DFT results

* Co3PtN [Pm-3m, no. 221]: PET-OMat-S (machine-learned potential) energy of formation 0.0 eV per atom
* ordered NaGaS1.5Se0.5 [R3m, no. 160]: HISS calculated band gap 0.0 eV
* ordered Ge0.25Si0.75 [Cc, no. 9], uniaxial strain ∥ [100]: +1.5%: r2SCAN volume 19 Å³ per atom
* SrIrSi [P4/nmm, no. 129]: TPSS volume 24 Å³ per atom
* YCo2Ni2Sn [Cmmm, no. 65]: HSE06 net moment 0.7 μB per atom
* Ca4La3YZn4 [Cm, no. 8]: r2SCAN calculated band gap 0.0 eV
* NaBeN [Cmce, no. 64]: PBEsol volume 11 Å³ per atom
* NaLiRb2S2 [C2]: PBEsol+D3(BJ) mean electron mass 0.29 electron masses
* TaMoB2 [Amm2, no. 38]: PET-OMAD-S (machine-learned potential) volume 11 Å³ per atom
* BeZnS2 [Pmc21]: r2SCAN lowest optical phonon at the zone centre (negative if imaginary) 83.17 cm⁻¹
* ordered CaSe0.8Te0.2 [I4/m, no. 87]: PBEsol volume 26 Å³ per atom
* CoNiZn2 [P4/mmm, no. 123]: HSE03 (remark: without LO-TO splitting) top optical phonon 279 cm⁻¹
* ordered Sc0.25In0.5Al0.25N [Cmmm, no. 65]: PET-MAD-S 1.6 (machine-learned potential) lowest optical phonon at the zone centre (negative if imaginary) 118.7 cm⁻¹
* PbB2ZrS6 [R-3, no. 148]: r2SCAN density 3.833 g/cm³, mean distance to the nearest neighbour 2.006 Å, lattice constant a 6.182 Å, lattice constant c 20.12 Å, mean distance from S to its nearest neighbour 1.816 Å
* SrMg2CuGa [I4mm, no. 107]: MS2 density of states within about 0.2 eV of the Fermi level 0.661 states/eV per atom
* Y2AuAg [Fm-3m, no. 225]: WC volume 23 Å³ per atom
* Na2BaS2 [I4/mmm, no. 139]: r2SCAN0 calculated band gap 4.3 eV
* LaRhTe [F-43m, no. 216]: PET-OMAD-S (machine-learned potential) volume 25 Å³ per atom
* Hf2CS [R-3m, no. 166], lattice parameters set to Hf2CSe values: rSCAN calculated band gap 0.0 eV
* GaAl2P2Sb [I-4m2, no. 119], under 1 GPa pressure: PBEsol lowest optical phonon at the zone centre (negative if imaginary) 68.94 cm⁻¹, mean lattice thermal conductivity at 300 K 22.46 W/(m K), lattice thermal conductivity across the c axis at 300 K 26.12 W/(m K), mean lattice thermal conductivity at 300 K with a single isotope of each element 22.99 W/(m K)
* MgZn2S2Se [I-4m2]: LDA lowest optical phonon at the zone centre (negative if imaginary) 64.16 cm⁻¹
* Ba2Sr2CuPdO4Se2 [I-4m2, no. 119]: PBEsol density of states within about 0.4 eV of the Fermi level 0.591 states/eV per atom, shear modulus (Hill average) 33.40 GPa, Young's modulus (Hill average) 85.96 GPa, highest zone-centre vibration of the computed cell 538.4 cm⁻¹, Poisson's ratio (Hill average) 0.287, longitudinal speed of sound in a polycrystal 4.264 km/s
* ZrMg2Ga [I4/mmm, no. 139], lattice parameters set to ZrIn2Ga values: LDA density of states within about 0.2 eV of the Fermi level 1.022 states/eV per atom, mean Fermi velocity 3.313 10⁵ m/s
* CdPb2I6 [C2/m, no. 12]: LDA hole mass (harmonic mean over directions) 0.836 m_e
* LiPtIn2 [Fm-3m, no. 225]: PET-OMAD-S (machine-learned potential) energy of formation -0.5 eV per atom
* TiSn3C4 [P3m1, no. 156]: TM (remark: doubtful) mean electron mass 0.75 electron masses
* Y2Si3N6 [C2/m, no. 12]: SG4 mean electron mass 0.80 electron masses
* Rb5CuSbAs [R3m]: rev-vdW-DF2 (remark: without LO-TO splitting) top optical phonon 251 cm⁻¹
* GdMoN3 [Cmcm, no. 63]: M06-SX net moment 1.4 μB per atom
* LaCo2NiCu2 [Cccm, no. 66]: HSE06 (remark: doubtful: the average over energy may be far from the value at the Fermi level itself, and can even change the other way) density of states within about 0.4 eV of the Fermi level 0.295 states/eV per atom
* Co4Zn [I4/m], at 12 GPa: LDA net moment 1.1 μB per atom
* Ni2GeO4 [Fd-3m]: PBEsol volume 10 Å³ per atom